Calculated properties

According to PET-OMAD-S (machine-learned potential), SnSi6C2Ge5 (R3m) (at 1.5 GPa) has a volume per atom of 18.4 Å³/atom.

According to r²SCAN, InGaB₂N₄ (P1) has a volume per atom of 9.2 Å³/atom.

According to PET-MAD-S 1.6+D3(BJ) (machine-learned potential), Sc₂In₂N₃F₃ (C2) has a volume per atom of 13.5 Å³/atom.

According to r²SCAN, Lu2Si2S7 (C2/m) has a volume per atom of 23.6 Å³/atom.

According to r²SCAN+rVV10, CrSb₃Se₆S₂ (C2/m) has a volume per atom of 24.7 Å³/atom.

According to GGA-PBEsol, Zr2Fe2Ir4CoNi3Ga4 (Fmm2) has a volume per atom of 13.5 Å³/atom.

At the HSE06 level, SrBiFeTiO₆ (R3) (remark: not the ground state) shows a volume per atom of 12.3 Å³/atom.

At the r²SCAN level, Sc5Ag4Sn (P4/mmm) shows a volume per atom of 20.5 Å³/atom.

At the SevenNet-0 (machine-learned potential) level, BeHg3STe3 (R3m) shows a volume per atom of 30.3 Å³/atom.

According to r²SCAN, CoPt₅Zn₄ (P4/mmm) has a volume per atom of 14.0 Å³/atom.

At the GFN1-xTB (tight binding) level, Ag₈Si (I4/mmm) shows a volume per atom of 18.3 Å³/atom.

At the r²SCAN level, K₂AgAuS₂ (C2/m) shows a volume per atom of 26.8 Å³/atom.